Simulation summary

crystal  symmetry  theory  result
PbBi2TeSe3  P2/m  r²SCAN+rVV10  volumetric mass density 7.663 g cm⁻³; mean distance to the closest neighbouring atom 2.965 Å; lattice constant a 7.362 Å; b lattice parameter 4.259 Å; length of lattice vector c 13.94 Å; lattice parameter β (conventional cell) 101.0 deg
Hf3ZrMn4Rh4Ge4  P-43m  HSE06  volumetric mass density 11.12 g cm⁻³; mean distance to the closest neighbouring atom 2.655 Å; lattice constant a 6.138 Å; average distance between Zr and its 8 nearest neighbours 2.664 Å; average distance between Hf and its 8 nearest neighbours 2.656 Å
Rb2Na4AsP  Pmm2, orthorhombic  PBEsol  volumetric mass density 2.533 g cm⁻³; mean distance to the closest neighbouring atom 3.103 Å; lattice constant a 5.001 Å; b lattice parameter 6.659 Å; length of lattice vector c 7.260 Å; average distance between P and its 6 nearest neighbours 2.956 Å
CdGa2GeN4  I-42m, tetragonal  r2SCAN  volumetric mass density 6.440 g cm⁻³; mean distance to the closest neighbouring atom 1.937 Å; lattice constant a 4.701 Å; length of lattice vector c 8.881 Å; average distance between Ga and its 4 nearest neighbours 1.973 Å